Simulation summary

an O vacancy near the interface of amorphous HfO2 on amorphous In3GaZn2O8 (6.4 Å into the amorphous In3GaZn2O8 from interface 1, at a site bonded to 1 Ga + 2 In + 1 Zn) was studied in HSE06 hybrid DFT (remark: one site in one model; one charge is only metastable; not converged with the cell's size; a lower structure may be missing; this method missed its lab check), where its Fermi level above the amorphous In3GaZn2O8 VBM at which charge states +2 and +1 have equal formation energy equals 3.74 eV, its E_CBM(a-In3GaZn2O8) − ε(+2/+1) equals -1.48 eV, its Fermi level above the amorphous HfO2 VBM at which charge states +2 and +1 have equal formation energy equals 3.90 eV and its E_CBM(a-HfO2) − ε(+2/+1) equals 1.65 eV.
Within HISS, near-interface oxygen vacancy in a-Al2O3/a-In3GaZn2O8 (0.4 Å into the amorphous Al2O3 from interface 2, at a site bonded to 2 Al + 2 Zn) (remark: one site in one model; a metastable level in HSE06; the same calculation in HSE06 missed its lab check) is found to have a Fermi level above the amorphous In3GaZn2O8 VBM at which charge states +1 and 0 have equal formation energy of 2.77 eV.